Q: What does PBEsol+DMFT give for Ba₂RuHgO₆ (space group Fm-3m, cubic)?
A: The largest long-lived d-shell local moment in the paramagnetic state is 1.931 μ_B, the max. instantaneous d moment is 2.370 μ_B and the QP mass enhancement is 2.700.

Task: estimate the PBEsol result for BeZn₃Se₂Te₂ (space group Pmm2, orthorhombic).
Answer: GH 29.37 GPa, E_Hill 75.75 GPa, ν (Hill average) 0.289, isotropic aggregate VP 4.272 km s⁻¹ and transverse sound velocity vt of the polycrystalline aggregate 2.326 km s⁻¹

Task: estimate the PET-MAD-S 1.6+D3(BJ) (machine-learned potential) result for Sr2SnH8 (space group C2/m) (remark: without LO-TO splitting).
Answer: ω_max(Γ) 1772 cm⁻¹

Q: What does r²SCAN give for Ba₂Sr₂Zn (space group I4/mmm, tetragonal)?
A: The volume per atom is 48.8 Å^3/atom.

Q: What does LDA give for W₇Ge (space group I4/mmm, tetragonal)?
A: The calculated bandgap is 0.00 eV.

Q: What does PBEsol give for La5PSb4 (space group I4/mmm) (+2.4% biaxial strain in the (001) plane)?
A: The near-Fermi-level density of states (DOS, window half-width ≈ 0.2 eV) is 0.125 states/eV per atom, the strain-induced change in total energy is 16.66 meV per atom and the average in-plane normal stress (+ tensile, − compressive) is 3.276 GPa.

Task: estimate the PBEsol result for Bi4P3Se (space group Pm).
Answer: volume per atom 25.4 Å^3/atom

Task: estimate the HSE06 result for RbAlP (space group C2/m, monoclinic) (-1.6% strain applied along the [010] axis).
Answer: calculated bandgap 1.30 eV

Task: estimate the PBEsol result for Si8Ge3C3Sn2 (space group Pm).
Answer: near-Fermi-level density of states (DOS, window half-width ≈ 0.4 eV) 0.146 states/eV per atom

Task: estimate the r²SCAN+rVV10 result for MnGeO₂ (space group Cmc2₁, orthorhombic).
Answer: volume per atom 13.3 Å^3/atom

Task: estimate the r²SCAN result for Ba₂AgAl (space group R3m, rhombohedral).
Answer: volume per atom 43.3 Å^3/atom

Task: estimate the PBEsol+DMFT result for TiPtGa (space group P6₃/mmc, hexagonal).
Answer: largest long-lived d-shell local moment in the paramagnetic state 0.228 μ_B, max. instantaneous d moment 1.610 μ_B and QP mass enhancement 1.217